DFT results

[PBEsol ΔSCF on r²SCAN+rVV10 geometries] (1̄11)-oriented monoclinic HfO₂ after surface hydroxylation (2.3 × 10¹⁴ terminal and 2.3 × 10¹⁴ bridging OH groups/cm²), surface Hf atom (bonded to 5 O, and to C of the adsorbate; 1.8 Å below the adsorbate-free surface's top heavy atom) beside intact adsorbed CF2, surface concentration Γ = 0.76 nm⁻² (remark: its lab check passed, but had no case like this; at best metastable, as a reacted form is lower; a bond of the surface opens; less sure for a transition metal in a compound): XPS chemical shift of Hf 4f7/2 from the substrate component = -0.04 eV